Computed values

GGA-PBE predicts that the (100) surface of WTiO4 (I-4m2) (3.9 Å film) (remark: doubtful: it includes the strain energy of another functional's geometry) has a γ_surf of 0.72 J/m2.